DFT results

Compound & Space group & System & Method & Result \\
\hline
(100)-oriented tetragonal CuRh$_2$W surface & I4/mmm, no. 139 & slab thickness = 9.6 Å & WC & DOS within ~0.2 eV of E$_F$ 0.872 states/eV per atom \\
tetragonal AgCu$_5$ & P4/mmm, no. 123 & - & r²SCAN+SOC & DOS within ~0.2 eV of E$_F$ 0.285 states/eV per atom \\
(11$\bar{2}$0)-oriented rhombohedral CZr$_2$ surface & R$\bar{3}$m, no. 166 & slab thickness = 8.3 Å & r²SCAN+rVV10 & DOS within ~0.2 eV of E$_F$ 0.770 states/eV per atom \\
FeCo3Ni4 & R3m & (11-20) surface, 3.7 Å film & DFT-r2SCAN & DOS within ~0.2 eV of E$_F$ 0.840 states/eV per atom; near-E$_F$ spin polarization -80.31 %; maximum local spin moment 3.212 μB \\